Calculated properties

compound  symmetry  theory  result
C11H13N3O3  No. 2  r²SCAN+rVV10  d_NN(H–O) 0.98 angstrom; d_NN(C–H) 1.08 angstrom; d_NN(C–O) 1.23 angstrom; closest N–N contact distance 1.29 angstrom; d_NN(C–N) 1.35 angstrom; closest C–C contact distance 1.39 angstrom
Zr2TiAl3  No. 194  r²SCAN  closest Al–Al contact distance 2.63 angstrom; d_NN(Ti–Al) 2.71 angstrom; d_NN(Zr–Al) 3.05 angstrom